At the r²SCAN level, MgZnPtO4 in Imma shows a G of 65.4 GPa, a Young's modulus of 173 GPa, a ν of 0.32, a mass density of 7.53 g/cm^3, an inverse volume compressibility of 160 GPa and a universal elastic anisotropy index of 0.39.